- Cu3Al(100) grown on Ru(10-10), lattice match 3: r²SCAN+rVV10 W_sep 4.65 J m⁻², d_min (film–substrate) 2.53 Å, contact potential 0.0346 eV
- TiAl(101)/scheelite-structured LiYF4(112) interface: r²SCAN+rVV10 (remark: this method failed a lab check: a work of adhesion's change between two substrates) W_sep 0.740 J m⁻², min(W_sep, 2γ_metal) 0.743 J m⁻², contact angle 130 °
- I4/mmm Ba2ZrO4(001) on P42/mnm TiO2(100): r²SCAN+rVV10 with HSE06 band edges valence band lineup (Ba2ZrO4 measured from TiO2) 2.14 eV, conduction band lineup (Ba2ZrO4 measured from TiO2) 3.38 eV
- RbErO2(0001)/PtS2(0001) junction: r²SCAN+rVV10 with HSE06 band edges (remark: 4f levels left out) valence band lineup (RbErO2 measured from PtS2) -0.00602 eV, conduction band lineup (RbErO2 measured from PtS2) 3.88 eV
- AlInAs2(001) [zincblende (100)]/SrO(100) junction: r²SCAN+rVV10 with HSE06 band edges valence band lineup (AlInAs2 measured from SrO) 2.36 eV, conduction band lineup (AlInAs2 measured from SrO) -1.02 eV
- P4/mmm TiAl(110) on P63/mmc BaAgP(10-10): r²SCAN+rVV10 with HSE06 band edges (remark: this method failed a lab check: a barrier's change between two metals on one substrate) n-type SBH 0.687 eV, p-type SBH 0.0475 eV
- TiN(100) grown on GdGaO3(100): r²SCAN+rVV10 (remark: this method failed a lab check: work of separation) W_sep 1.88 J m⁻²
- Ag3AsSe3(11-20) grown on MgF2(110): r²SCAN+rVV10 W_sep 0.345 J m⁻², d_min (film–substrate) 2.43 Å, interfacial dipole 0.0666 eV
- SnS2(0001) grown on SrMg2N2(0001): r²SCAN+rVV10 W_sep 0.757 J m⁻², d_min (film–substrate) 2.62 Å, interfacial dipole 1.68 eV
- ZrNI on WSSe: r²SCAN+rVV10 with HSE06 band edges (remark: this method failed a lab check: barrier for holes) valence band lineup (WSSe measured from ZrNI) 0.167 eV
- CoSi(110) grown on ScPtSb(110): r²SCAN+rVV10 d_min (film–substrate) 2.48 Å, interfacial dipole 1.31 eV
- Sb2S3(100)/BaCu2O2(001) junction: r²SCAN+rVV10 with HSE06 band edges valence band lineup (Sb2S3 measured from BaCu2O2) 0.0652 eV, conduction band lineup (Sb2S3 measured from BaCu2O2) -0.734 eV